Simulation summary

According to DFT (r2SCAN), MoCu2 (space group R-3m) has a density of states within about 0.2 eV of the Fermi level of 0.613 states/eV per atom, a mean Fermi velocity of 6.143 10⁵ m/s, a Drude plasma energy (mean over directions) of 7.532 eV, a Drude plasma energy (in the basal plane) of 7.763 eV, a Drude plasma energy (along c) of 7.047 eV and a resistivity times mean free path, ρλ (mean over directions) of 6.589 10⁻¹⁶ Ω m².

According to optB86b-vdW, Fe2NiV (space group R-3m) has a density of states within about 0.2 eV of the Fermi level of 1.251 states/eV per atom, a mean Fermi velocity of 2.560 10⁵ m/s, a spin polarisation near the Fermi level of -24.64 % and a largest spin moment on one atom of 2.075 μB.